compound, symmetry, method, minimum direct energy gap less the fundamental gap with the dielectric-dependent hybrid DD-r²SCANH [eV]
RbAuF₄, "I4/mcm, tetragonal", DD-r2SCANH with spin-orbit coupling, 0.00
Cs₃Sb₂I₉, "P3̄m1, trigonal", DD-r2SCANH with spin-orbit coupling, 0.03
BaSrNH, R3m, DD-r2SCANH with spin-orbit coupling, 0.07
K₂SnS₃, "Cmc2₁, orthorhombic", DD-r2SCANH with spin-orbit coupling, 0.00
Na2SiAs2, Ibam, DD-r2SCANH with spin-orbit coupling, 0.31
TlPb₂Ta₃O₁₀, "Pmm2, orthorhombic", DD-r2SCANH with spin-orbit coupling, 0.63
AgHgAuI4, I-4, DD-r2SCANH with spin-orbit coupling, 0.00
Ba₂NI, "R3m, rhombohedral", DD-r2SCANH with spin-orbit coupling, 0.00
Li₅SbO₅, "C2/m, monoclinic", DD-r2SCANH with spin-orbit coupling, 0.39
SrVO₂N, "P4mm, tetragonal", DD-r2SCANH with spin-orbit coupling, 0.54
ZnTiN₂, "I4̄2d, tetragonal", DD-r2SCANH with spin-orbit coupling, 0.93
TlC2O2, C2/m, DD-r2SCANH with spin-orbit coupling, 0.06
Sr₂PbSe₃, "P3̄m1, trigonal", DD-r2SCANH with spin-orbit coupling, 0.00
KGeAs, "P6₃mc, hexagonal", DD-r2SCANH with spin-orbit coupling, 0.05
rhombohedral ZnIn₂S₄, -, DD-r2SCANH with spin-orbit coupling, 0.00
Na2MgF4, I4/mmm, DD-r2SCANH, 0.17
orthorhombic MgSiN₂, "Pna2₁, orthorhombic", DD-r2SCANH, 0.45
AcBrCl2, Cmcm, DD-r2SCANH with spin-orbit coupling, 0.26
AgScS₂, "P3̄m1, trigonal", DD-r2SCANH with spin-orbit coupling, 0.34
YZnAlC₂, "P3m1, trigonal", DD-r2SCANH with spin-orbit coupling, 1.14
fluorite-type SrCl₂, -, DD-r2SCANH with spin-orbit coupling, 0.16
LiCeNS, "P4/nmm, tetragonal", DD-r2SCANH with spin-orbit coupling, 0.00
NaTaKr2F6, Fm-3m, DD-r2SCANH with spin-orbit coupling, 0.00
Ag2MgI4, I-42m, DD-r2SCANH with spin-orbit coupling, 0.00
CuC₄N₃, "Fdd2, orthorhombic", DD-r2SCANH with spin-orbit coupling, 0.45
(H₃O)ReO₄, "P4₁, tetragonal", DD-r2SCANH with spin-orbit coupling, 0.00
La₃AgSiS₇, "P6₃, hexagonal", DD-r2SCANH with spin-orbit coupling, 0.15
Cu2ZrBr6, Cm, DD-r2SCANH with spin-orbit coupling, 0.05
Pb3Te2I2, R-3m, DD-r2SCANH with spin-orbit coupling, 0.00
MgZnPI, Pna21, DD-r2SCANH with spin-orbit coupling, 0.00
In₃AsSe₃, "Pmm2, orthorhombic", DD-r2SCANH with spin-orbit coupling, 0.00
Li₂CdSe₂, "R3m, rhombohedral", DD-r2SCANH with spin-orbit coupling, 0.00